Computed values

At the r2SCAN+rVV10 level, a surface Ti atom (bonded to 8 Si, and to Cl of the adsorbate; 0.1 Å above the adsorbate-free surface's top heavy atom) beside reacted SiMe3Cl (split into C3H9Si (on Si and Ti) and Cl (on Ti)) on clean (001)-oriented C54 TiSi$_{2}$ surface (surface concentration Γ = 0.64 nm⁻²) (remark: the thin slab distorts; the surface is metastable, as it has a lower form; other products may be lower) shows a shortest Ti-Si bond distance of 2.64 Å, a largest bonded Ti–Si distance of 2.94 Å and a substrate–adsorbate bond distance d(Ti–Cl) of 2.28 Å.